DFT results

Q: What does DFT-PBEsol give for Ba_Cs (15-fold site) in PtPdCs4C4 (P-3m1) (25% Ba doping) (remark: doubtful)?
A: The net spin moment of the cell is 0.206 μB and the largest spin moment on one atom is 0.011 μB.

Task: estimate the MACE-MPA-0 (machine-learned potential) result for v_Ge⁰ in TiGeO4 (P-421m) (supercell size: 24 atoms, reference: pure elements) (remark: doubtful).
Answer: defect formation energy 10.0 eV

Q: What does DFT-PBEsol give for Cl_O (next to 1 Se and 1 V) in VSeO4 (P21/c) (6.25% Cl doping)?
A: The net spin moment of the cell is 5 μB and the largest spin moment on one atom is 0.932 μB.

Task: estimate the DFT (LDA) result for the (010) surface of TaNbN2 (Imm2) (8.6 Å film).
Answer: calculated band gap 0.0 eV

Q: What does PBE+D3(BJ) give for N substituting for S (site 4 of 8) in Na3LiS4 (P3m1) (4.17% N)?
A: The net spin moment of the cell is 1 μB and the largest spin moment on one atom is 0.535 μB.

Task: estimate the DFT-PBEsol result for Se_S⁰ (site 2 of 2) in SeS (selenium monosulfide) (C2) (periodic cell with 24 atoms).
Answer: calculated widest gap near the Fermi level 1.015 eV and calculated gap between filled and empty levels 1.015 eV

Q: What does DFT-PBE give for MnCdS2 (Pmn21)?
A: The bulk modulus is 56 GPa.

Task: estimate the DFT-HSE06 result for a (11-20) slab of B2AsSb (R3m) (7.0 Å thin film).
Answer: calculated band gap 1.0 eV

Q: What does HSE06@PBE give for the (110) surface of zinc-blende SiGe (F-43m) (11.8 Å film, hydrogen-capped)?
A: The electron affinity is 3.2 eV.

Task: estimate the PBE+D3(BJ) result for the (0001) surface of corundum-type In2O3 (R-3c) (9.7 Å film).
Answer: calculated band gap 1.5 eV
Experimentally, bulk In2O3 (corundum (α), R-3c) has an optical gap of 3.7 eV.

Q: What does DFT-PBEsol give for a (001) slab of RbBSe3 (P21/c) (8.9 Å thin film)?
A: The calculated smallest direct gap is 1.674 eV.

Task: estimate the DFT-PBE result for a (010) slab of Pb6SSe5 (C2/m) (13.1 Å thin film).
Answer: ionization energy 4.7 eV